Computed values

Formula; Space group; Method; Electron band mass [m_e]
SnLi2MgSe3Te; #8; GGA-PBEsol; 0.20